DFT results

- S$_{2}$Zr (space group No. 225): GFN1-xTB (tight binding) volume 20.4 Å³/atom
- K2CaC2O6 (space group R-3m), +1.5% biaxial strain in the (0001) plane: mBJ computed band gap 6.68 eV
- In2Ge2O7 (space group Fd-3m), +1.2% biaxial strain in the (001) plane: HSE06@PBE computed smallest direct gap 2.826 eV; vs experimental value: unstrained In2Ge2O7 (C2/m): band gap = 4.43 eV
- ordered Cd$_{0.25}$Zn$_{0.75}$S (space group No. 156), under biaxial strain of -0.75% in the (10$\bar{1}$0) plane: r2SCAN+D4 energy relative to the unstrained cell 0.915 meV/atom, mean in-plane stress, positive in tension -0.954 GPa
- AlCu$_{2}$InO$_{4}$ (space group No. 166): DFT (PBEsol) volume 11.7 Å³/atom
- Al$_{3}$C$_{5}$Ta$_{3}$ (space group No. 194): optB88-vdW computed band gap 0.00 eV
- B2 RhY (space group No. 221): DFT (PBE) shear modulus (Hill average) 35.25 GPa, Young's modulus (Hill average) 95.49 GPa, elastic constant C11 154.3 GPa, elastic constant C12 87.04 GPa, elastic constant C44 36.37 GPa, Poisson's ratio (Hill average) 0.355
- BrOV, freestanding sheet, strained +2% along both in-plane axes: optB86b-vdW+U (remark: doubtful: the run may have ended in a false, metastable or unconverged electronic or spin state) work function 5.85 eV